Calculated properties

Calculations on the reaction W-O + HCl → W-Cl + H-O of one molecule with one W-O bond in amorphous WO3 (at the bond with the lowest transition state found) with r2SCAN+rVV10 (remark: barely checked against measurements; a learned potential made the glass; its cells are open ones, with large voids; probably about 0.2 eV too low, to judge by coupled cluster on molecules; the search is unsure in glasses with a metal; the molecule may have easier ways to react; the attacked bond doesn't fully break) yield an activation barrier (from the molecule's lowest state beside the bond) of 0.20 eV. With r2SCAN+rVV10 on rev-vdW-DF2 geometries, we obtain for an ordered monolayer of C6H6O (R-OH → RO* + H*, R = phenyl, H* on a surface anion) on bare MgO(100) (remark: not checked against measurements; a small difference, which magnifies errors; at one density or more, protons moved, so the layer isn't quite the equation's product) a reaction energy per added molecule (on going from 3.25 to 3.79 per nm², negative if favourable) of -1.1 eV and a reaction energy per added molecule (on going from 3.79 to 4.55 per nm², negative if favourable) of -0.6 eV. With r2SCAN+rVV10 with HSE06 band edges, we obtain for As on S's site in stibnite Sb2S3 (space group Pnma) (on the 4c site with 3 Sb neighbours at a mean 2.72 Å, in the growth that favours it most, with chemical potentials relative to the elements of -0.06 eV for As and -0.53 eV for S) (remark: not checked against measurements) a formation energy with Fermi level in mid gap of 0.71 eV. With r2SCAN with semicore states, we obtain for a Zn atom (bonded to 4 O at 1.91 to 2.16 Å) in amorphous In-Zn oxide (In:Zn = 1:1) (defect-free, quenched sample 7) (remark: such values missed their lab check; a learned potential made the glass) a quadrupole coupling C_Q of ⁶⁷Zn of 25.7 MHz. Calculations on an ordered monolayer of the alkene C20H40 (Si-H* + R-CH=CH2 → Si-CH2CH2R*, R = octadecyl) on H–Si(110) (one H on each surface Si) (3.19 molecules/nm², 2 per cell) with BEEF-vdW on rev-vdW-DF2 geometries (remark: not checked against measurements) yield a reaction energy per molecule (from the uncoated surface and the gas, negative if favourable) of -2.36 eV. With HSE06 on r2SCAN geometries, we obtain for a Zn atom (bonded to 4 O; 3.90 Å from the defect) at an O vacancy holding one H (charge +1; as H on metal; the missing O was bonded to 1 Ga and 3 Zn; nearest metals Zn at 1.7 Å, Zn at 2.3 Å, Zn at 2.5 Å, Zn at 2.6 Å and Ga at 3.3 Å) in amorphous Ga-Zn oxide (Ga:Zn = 1:2) (remark: such values missed their lab check; a learned potential made the glass; includes a lasting rearrangement of the glass) a quadrupole coupling C_Q of ⁶⁷Zn of -39.5 MHz. With r2SCAN+rVV10, we obtain for the band of the scissor of CH2 bonded to C and O (2 modes per cell) at the reacting site after the step O-HfCl3* + glycol → O-HfCl2(OCH2CH2OH)* + HCl (earlier: HfCl4 binds at O-H and loses Cl as HCl) on (101)-oriented alpha-cristobalite SiO2 with 4.9 Q3 Si-OH surface sites per nm² (computational cell 1.6 nm² in area) (remark: not checked against measurements; the product may have lower forms) an infrared intensity (per cell, field normal to the surface) of 6.9 km/mol. Calculations on an O atom (neighbours Zn at 1.98 Å (which has 4 O), In at 2.22 Å (5 O), In at 2.27 Å (6 O), In at 2.29 Å (5 O); 2.83 Å from the defect) at interstitial H (charge -1; as H on metal; nearest metals In at 1.7 Å, In at 2.5 Å, In at 3.1 Å, In at 3.3 Å and In at 3.4 Å) in amorphous In-Zn oxide (In:Zn = 5:1) with r2SCAN (remark: not checked against measurements; a learned potential made the glass; usually not the lowest form at this charge; includes a lasting rearrangement of the glass; without the cell's charged background, about 0.2 eV higher per unit of positive charge; with the core hole its sign may differ) yield an initial-state O 1s binding-energy shift (relative to its element's mean in the defect-free film) of 0.08 eV and an initial-state O 1s binding-energy shift (relative to the same atom without the defect) of 0.80 eV. With DD-r2SCAN, we obtain for a Ga antisite on the As site (Ga_As) in cubic gallium arsenide (spin state with total moment 3 μB for defect charge +1 and 2 μB for defect charge 0) (remark: the spin is unsure; such values missed their lab check) an emission width at 0 K (electron capture at charge +1) of 0.17 eV. Calculations on an O vacancy near the interface between monoclinic ZrO2(001) and amorphous SiO2, ZrO2 on top (mixed Si/Zr coordination (1 Si, 1 Zr), 0.6 Å inside a-SiO2 from interface 2) with TASK (remark: one site in one model; the same calculation in HSE06 missed its lab check) yield an effective correlation energy U (charge 0) of 1.61 eV and an effective correlation energy U (charge -1) of 0.68 eV. With r2SCAN-D4//ωB97X-D3(BJ), we obtain for the reactant complex of the gas-phase protolysis SiH(N(CH3)2)3 + HCOOH → Si(N(CH3)2)3(OCHO) + H2 (multiplicity = 1) (remark: not checked against measurements) an enthalpy at 298 K relative to the separated reactants of -45.3 kJ/mol. With PBE0-D3(BJ)//ωB97X-D3(BJ), we obtain for an intermediate of the gas-phase ligand exchange Ti(N(CH3)2)2Cl2 + SiH2Cl2 → Ti(N(CH3)2)Cl3 + SiH2ClN(CH3)2 (singlet state, old and new bonds both present) (remark: not checked against measurements) an enthalpy at 298 K relative to the separated reactants of -2.9 kJ/mol. Calculations on an ordered monolayer of the amine C10H6F17N (R-NH2 → RNH2*, R = 1H,1H,2H,2H-perfluorodecyl) on bare tetragonal SrTiO3(001), TiO2-ended (3.3 molecules/nm², 1 per cell) with BEEF-vdW on rev-vdW-DF2 geometries (remark: this kind of calculation missed its lab check; such changes were mostly too negative) yield a change in work function on coating (the step in the vacuum level, with no band bending) of -0.47 eV. With r2SCAN, we obtain for an O vacancy with added N near the interface of amorphous SiO2 on amorphous InGaZnO4 (1.3 Å into the amorphous InGaZnO4 from interface 1) (remark: one site in one model; a metastable level in HSE06; the glass itself may hold the carrier; the passivant doesn't stay bonded at the defect; includes a wider rearrangement of the stack; an unsure charge correction; the same calculation in HSE06 missed its lab check) a transition level above valence band of amorphous InGaZnO4 (+5/+4) of 0.92 eV. Calculations on the reaction B-O + H2S → B-SH + H-O of one molecule with one B-O bond in BPSG with an atomic ratio B:P:Si = 3:2:14 (modeled as Si28B6P4O75) (single site chosen for a low-energy product: bond length 1.36 Å, B under attack bound to 3 O, departing O bound to 1 B and 1 Si with a bond angle of 149°) with transition-state theory on r2SCAN+rVV10 (remark: not checked against measurements; the glass is a bond-switching model; no tunnelling or back reaction) yield a log10 of the prefactor in s⁻¹ (including the zero-point term, 25 °C) of 13.2, a log10 of the rate constant in s⁻¹ (once the molecule is beside the bond, 400 °C) of -0.8, a log10 of the rate per bond in s⁻¹ (in equilibrium with the gas at 1 bar, 400 °C) of -6.2, a log10 of the prefactor in s⁻¹ (including the zero-point term, 400 °C) of 12.4, a log10 of the rate constant in s⁻¹ (once the molecule is beside the bond, 900 °C) of 4.6 and a log10 of the rate per bond in s⁻¹ (in equilibrium with the gas at 1 bar, 900 °C) of -1.3. With PBEsol ΔSCF on r2SCAN+rVV10 geometries, we obtain for a C atom (bonded to 3 H and C; one of 4 alike) of intact adsorbed Si(OEt)4 on bare NiSi(010), in the setting Pnma, whose b is the shortest axis (coverage 0.44 per nm²) (remark: its lab check passed, but had no case like this; the thin slab distorts; the surface is metastable, as it has a lower form) a core-level C 1s binding energy (from the Fermi level, calibrated to one measured line) of 285.47 eV.